HSE06 run on V_In–2H complex near the interface of a-HfO2 on a-In3GaZn2O8, 3.2 Å into the amorphous In3GaZn2O8 from interface 1 (remark: one site in one model; this method missed its lab check) finished: isotropic O-17 hyperfine coupling of the atom with the most spin (charge state +3) = -43.2 MHz
HSE06 run on V_Ga–H complex near the a-SiO2/a-InGaZnO4 interface, 2.6 Å into the amorphous InGaZnO4 from interface 1 (remark: one site in one model; this method missed its lab check) finished: isotropic O-17 hyperfine coupling of the atom with the most spin (charge state +3) = -41.6 MHz
HSE06 run on interstitial O atom in the vicinity of the a-Al2O3/a-InGaZnO4 interface, 2.3 Å into the amorphous InGaZnO4 from interface 1, bonded to 2 O at charge +2, bonded to 2 Ga + 1 Zn at charge -2 (remark: one site in one model; the defect moves or rebonds away from this site; this method missed its lab check) finished: isotropic O-17 hyperfine coupling of the atom with the most spin (charge state -1) = -99.0 MHz
HSE06 run on interstitial O atom in the vicinity of the a-Al2O3/a-InGaZn4O7 interface, 5.4 Å into the amorphous Al2O3 from interface 2, bonded to 1 O at charge +2, bonded to 4 Al at charge -2 (remark: one site in one model; its depth differs with its charge; this method missed its lab check) finished: isotropic O-17 hyperfine coupling of the atom with the most spin (charge state -1) = -50.3 MHz
HSE06 run on interstitial O atom in the vicinity of the a-HfO2/a-SiO2 interface, 0.3 Å into the amorphous HfO2 from interface 2, bonded to 2 O at charge +2, bonded to 1 Hf + 1 Si at charge -2 (remark: one site in one model; this method missed its lab check) finished: isotropic O-17 hyperfine coupling of the atom with the most spin (charge state +1) = -53.1 MHz
HSE06 run on Si dangling bond (backed by three O) with added O near the interface of SiO2 on the polar faces of 4H-SiC, 4.6 Å into the amorphous SiO2 from interface 1, the Si face, (0001), of 4H-SiC against SiO2 (remark: one site in one model; this method missed its lab check) finished: isotropic O-17 hyperfine coupling of the atom with the most spin (charge state 0) = -36.2 MHz
HSE06 run on interstitial H near the interface of amorphous Al2O3 on amorphous InGa3Zn2O8, 3.0 Å into the amorphous InGa3Zn2O8 from interface 2, bonded to 1 O at charge +1, bonded to 1 Ga + 1 In at charge -1 (remark: one site in one model; this method missed its lab check) finished: isotropic O-17 hyperfine coupling of the atom with the most spin (charge state 0) = -36.4 MHz
HSE06+D3(BJ) run on O dangling bond (backed by two Hf) near the interface of amorphous HfO2 on monolayer MoS2, 1.2 Å into the amorphous HfO2 from interface 1 (remark: one site in one model; this method missed its lab check) finished: isotropic O-17 hyperfine coupling of the atom with the most spin (charge state 0) = -42.8 MHz